Calculated properties

Q: What does DFT-r2SCAN give for Ca$_{2}$RuAgN (P4/mmm)?
A: The CIE L* is 80, the a* coordinate in CIELAB color space is 1, the yellowness (b*) is 1 and the CIELAB chroma is 2.

Q: What does DFT-HSE06 give for BeCdSn$_{2}$As$_{4}$ (I-4)?
A: The calculated minimum vertical gap between the valence and conduction bands is 0.84 eV, the calculated electronic band gap E$_{g}$ with SOC included is 0.72 eV and the calculated smallest same-k valence-to-conduction gap with SOC is 0.72 eV.